Simulation summary

We ran PBEsol on Si: the Si(001) surface with 1 Ge, 1 O, 1 Si and 3 H added, structure 1aa37b and found that its energy from the start is 0.16 eV.
When AlN: AlN with 3 N, 1 Sc and 1 Si added, and 2 Al removed, in charge state +1, structure 0b0fde is calculated with PBEsol, the energy from the start is 2.44 eV.
When Cu: the Cu(111) surface with 3 O and 3 H added, structure 0a08ba is calculated with PBEsol, the energy from the start is -3.55 eV.
When SiC: 4H-SiC with 2 N and 1 Si added, structure 3bf0b2 is calculated with PBEsol, the energy from the start is -3.96 eV.
When InP: the InP(110) surface with 2 O and 1 S added, structure 66dc1c is calculated with r2SCAN, the energy from the start is -0.58 eV.
When InSe: monolayer InSe with 1 Au and 2 O added, and 1 Se removed, structure 2388cd is calculated with r2SCAN, the energy from the start is -2.95 eV.
We ran PBEsol on GaN: the GaN(10−10) surface with 1 O and 3 H added, structure 100ea5 and found that its energy from the start is 0.11 eV.
When Al2O3: α-Al2O3 with 1 C and 2 Ga added, and 1 Al and 1 O removed, in charge state −1, structure a47f1d is calculated with PBEsol, the energy from the start is -1.02 eV.
We ran PBEsol on HfO2: the (−111) surface of monoclinic HfO2 with 4 H added and 1 O removed, structure 858d87 and found that its energy from the start is -0.81 eV.
We ran PBEsol on Ru: the Ru(0001) surface with 3 N and 3 H added, and 1 Ru removed, structure c7ea86 and found that its energy from the start is -0.26 eV.
When BN: monolayer hexagonal BN with 1 C and 1 O added, and 3 B removed, structure 5c03ec is calculated with r2SCAN, the energy from the start is -10.25 eV.
We ran PBEsol on MgO: MgO with 2 B, 1 C and 1 O added, and 2 Mg removed, in charge state +1, structure c9e0cf and found that its energy from the start is -3.50 eV.
When MoS2: monolayer MoS2 with 2 Ni and 1 Re added, and 1 Mo and 1 S removed, structure 88ca0f is calculated with r2SCAN, the energy from the start is 0.01 eV.
We ran r2SCAN on SiO2: α-quartz with 3 O added, in charge state −2, structure b5348b and found that its energy from the start is -0.50 eV.